* rearranged bare (0001)-oriented beta-Si3N4 surface that has adsorbed 4.7 × 10¹⁴ HF molecules/cm², cell area 1.50 nm²: r2SCAN+rVV10 (remark: a rebuilt layer, which a real surface needn't reach) mean Bader charge before the modification (surface N bonded to 1 H of the added atoms) -2.34 e, mean Bader charge after the modification (surface N bonded to 1 H of the added atoms) -2.01 e, mean length of the intact back bonds to Si before the modification (surface N bonded to 1 H of the added atoms) 1.744 Å, mean length of the intact back bonds to Si after the modification (surface N bonded to 1 H of the added atoms) 1.705 Å
* (11-20) face of 4H-SiC, initially bare, after uptake of 18.6 H per square nanometre, cell area 1.07 nm²: r2SCAN+rVV10 (remark: a rebuilt layer, which a real surface needn't reach) mean Bader charge before the modification (surface C bonded to 1 H of the added atoms) -2.78 e, mean Bader charge after the modification (surface C bonded to 1 H of the added atoms) -2.21 e, mean length of the intact back bonds to Si before the modification (surface C bonded to 1 H of the added atoms) 1.808 Å, mean length of the intact back bonds to Si after the modification (surface C bonded to 1 H of the added atoms) 1.866 Å
* CoSi2(111) (Si/Co/Si trilayer termination) + 16.4 Br/nm² (adsorbed on the bare surface), cell area 1.10 nm²: r2SCAN+rVV10 (remark: a rebuilt layer, which a real surface needn't reach; r2SCAN+rVV10's magnetism here may be an artefact) mean Bader charge before the modification (lifted surface Si bonded to 2 Br of the added atoms) 0.41 e, mean Bader charge after the modification (lifted surface Si bonded to 2 Br of the added atoms) 1.13 e
* (001) surface of anatase TiO2, initially clean, following adsorption of 10.9 HBr nm⁻², cell area 1.28 nm²: r2SCAN+rVV10 (remark: a lower structure may exist; a rebuilt layer, which a real surface needn't reach; the starting surface has a lower form) mean Bader charge before the modification (surface O bonded to 1 H of the added atoms) -1.16 e, mean Bader charge after the modification (surface O bonded to 1 H of the added atoms) -1.23 e, mean length of the intact back bonds to Ti before the modification (surface O bonded to 1 H of the added atoms) 1.956 Å, mean length of the intact back bonds to Ti after the modification (surface O bonded to 1 H of the added atoms) 1.995 Å
* H-covered buckled-dimer Si0.5Ge0.5(100)-p(2×2) (4.9 H per nm², starting from the bare surface), cell area 1.23 nm²: r2SCAN+rVV10 (remark: one random arrangement of the alloy) mean Bader charge before the modification (surface Ge bonded to 1 H of the added atoms) 0.01 e, mean Bader charge after the modification (surface Ge bonded to 1 H of the added atoms) 0.12 e, mean length of the intact back bonds to Ge, Si before the modification (surface Ge bonded to 1 H of the added atoms) 2.481 Å, mean length of the intact back bonds to Ge, Si after the modification (surface Ge bonded to 1 H of the added atoms) 2.427 Å
* originally adsorbate-free (111) facet of bixbyite Y2O3 after an uptake of 9.3 HBr per nm², cell area 1.94 nm²: r2SCAN+rVV10 (remark: a rebuilt layer, which a real surface needn't reach) mean Bader charge before the modification (lifted surface Y bonded to 3 Br of the added atoms) 2.21 e, mean Bader charge after the modification (lifted surface Y bonded to 3 Br of the added atoms) 2.22 e, mean length of the intact back bonds to O before the modification (lifted surface Y bonded to 3 Br of the added atoms) 2.212 Å, mean length of the intact back bonds to O after the modification (lifted surface Y bonded to 3 Br of the added atoms) 2.293 Å
* Ru(0001), with a quarter layer of O in hcp hollows (2×2), after adsorbing 15.9 F per nm², 1.01 nm² cell: r2SCAN+rVV10 (remark: a rebuilt layer, which a real surface needn't reach) mean Bader charge before the modification (lifted surface Ru bonded to 5 F of the added atoms) 0.11 e, mean length of the intact back bonds to O, Ru before the modification (lifted surface Ru bonded to 5 F of the added atoms) 2.466 Å, mean length of the intact back bonds to O, Ru after the modification (lifted surface Ru bonded to 5 F of the added atoms) 2.320 Å
* silver (111) surface, bare before adsorption, with 3.5 × 10¹⁴ O atoms/cm² adsorbed, cell area 0.86 nm²: r2SCAN+rVV10 mean Bader charge before the modification (surface Ag bonded to 1 O of the added atoms) -0.02 e, mean Bader charge after the modification (surface Ag bonded to 1 O of the added atoms) 0.23 e, mean length of the intact back bonds to Ag before the modification (surface Ag bonded to 1 O of the added atoms) 2.881 Å, mean length of the intact back bonds to Ag after the modification (surface Ag bonded to 1 O of the added atoms) 2.888 Å
* O-adsorbed GaAs(110) (θ = 4.4 O/nm², initially adsorbate-free surface), cell area 1.35 nm²: r2SCAN+rVV10 (remark: a rebuilt layer, which a real surface needn't reach) mean Bader charge before the modification (surface Ga bonded to 1 O of the added atoms) 0.73 e, mean Bader charge after the modification (surface Ga bonded to 1 O of the added atoms) 1.08 e, mean length of the intact back bonds to As before the modification (surface Ga bonded to 1 O of the added atoms) 2.460 Å, mean length of the intact back bonds to As after the modification (surface Ga bonded to 1 O of the added atoms) 2.462 Å
* Ge(100)-(2×1):H (one H on each dimer atom) after adsorbing 2.3 HCl per nm², cell area 1.28 nm²: r2SCAN+rVV10 (remark: a rebuilt layer, which a real surface needn't reach) mean Bader charge before the modification (surface Ge bonded to 1 Cl of the added atoms) 0.31 e, mean Bader charge after the modification (surface Ge bonded to 1 Cl of the added atoms) 0.46 e, mean length of the intact back bonds to Ge before the modification (surface Ge bonded to 1 Cl of the added atoms) 2.454 Å, mean length of the intact back bonds to Ge after the modification (surface Ge bonded to 1 Cl of the added atoms) 2.439 Å
* HBr/GaN(10-10) (9.1 molecules nm⁻² adsorbed on the clean surface), cell area 0.99 nm²: r2SCAN+rVV10 (remark: a rebuilt layer, which a real surface needn't reach) mean Bader charge before the modification (lifted surface N bonded to 3 H of the added atoms) -1.59 e, mean Bader charge after the modification (lifted surface N bonded to 3 H of the added atoms) -1.10 e
* rearranged bare monoclinic ZrO2(001) after adsorption of 2.8 HF/nm², cell area 1.07 nm²: r2SCAN+rVV10 (remark: a rebuilt layer, which a real surface needn't reach) mean Bader charge before the modification (surface Zr bonded to 1 F of the added atoms) 2.62 e, mean Bader charge after the modification (surface Zr bonded to 1 F of the added atoms) 2.69 e, mean length of the intact back bonds to O before the modification (surface Zr bonded to 1 F of the added atoms) 2.116 Å, mean length of the intact back bonds to O after the modification (surface Zr bonded to 1 F of the added atoms) 2.165 Å
* a rearranged form of bare C54-TiSi2(001), after adsorbing 15.3 S per nm², 1.57 nm² cell: r2SCAN+rVV10 (remark: a rebuilt layer, which a real surface needn't reach) mean Bader charge before the modification (lifted surface Si bonded to 4 S of the added atoms) -0.59 e, mean Bader charge after the modification (lifted surface Si bonded to 4 S of the added atoms) 2.70 e
* initially bare ZrN(100), after adsorbing 19.1 H per nm², 0.84 nm² cell: r2SCAN+rVV10 (remark: a rebuilt layer, which a real surface needn't reach) mean Bader charge before the modification (surface Zr bonded to 1 H of the added atoms) 1.95 e, mean Bader charge after the modification (surface Zr bonded to 1 H of the added atoms) 2.00 e, mean length of the intact back bonds to N before the modification (surface Zr bonded to 1 H of the added atoms) 2.278 Å, mean length of the intact back bonds to N after the modification (surface Zr bonded to 1 H of the added atoms) 2.278 Å
* rearranged fluorinated m-HfO2(-111) with surface F, after HF adsorption to a coverage of 3.1 nm⁻², cell area 1.31 nm²: r2SCAN+rVV10 (remark: a rebuilt layer, which a real surface needn't reach) mean Bader charge before the modification (lifted surface O bonded to 2 H of the added atoms) -1.31 e, mean Bader charge after the modification (lifted surface O bonded to 2 H of the added atoms) -1.25 e, mean length of the intact back bonds to Hf before the modification (lifted surface O bonded to 2 H of the added atoms) 2.013 Å, mean length of the intact back bonds to Hf after the modification (lifted surface O bonded to 2 H of the added atoms) 2.203 Å
* Si(111) terminated with 1 ML F (one per top Si atom) and carrying an extra 10.4 F/nm², cell area 1.15 nm²: r2SCAN+rVV10 (remark: a rebuilt layer, which a real surface needn't reach) mean Bader charge before the modification (surface Si bonded to 1 F of the added atoms) 0.00 e, mean Bader charge after the modification (surface Si bonded to 1 F of the added atoms) 0.86 e, mean length of the intact back bonds to Si before the modification (surface Si bonded to 1 F of the added atoms) 2.348 Å, mean length of the intact back bonds to Si after the modification (surface Si bonded to 1 F of the added atoms) 2.375 Å